DFT results

At the r2SCAN+rVV10 with HSE06 band edges level, a cubic BeS(110)/cubic IrP₃(110) heterostructure shows a valence-band offset (BeS minus IrP₃) of -2.74 eV and a conduction-band offset (BeS minus IrP₃) of 0.64 eV.